formula & space group & method & result & experiment \\
\hline
Ti6VO12 & R-3 & DFT-r2SCAN & volumetric mass density 4.64 g/cc; energy relative to competing phases 41 meV per atom; energy of cohesion 6.68 eV per atom; electronic density of states at the Fermi level N(E$_F$) 0.37 per eV per atom & - \\
4H-SnS2 & P63mc & vdW-DF-cx & volumetric mass density 4.44 g/cc; energy relative to competing phases -48 meV per atom & SnS2 (hexagonal, P-3m1): density = 4.5 g/cm³ \\
h-YInO$_3$ & - & DFT-r2SCAN & heat of formation -2.86 eV per atom & - \\
tetragonal BaTe$_2$S & P$\bar{4}$2$_1$m, No. 113 & r2SCAN+rVV10 & volumetric mass density 5.33 g/cc; energy relative to competing phases 198 meV per atom; energy of cohesion 3.58 eV per atom & - \\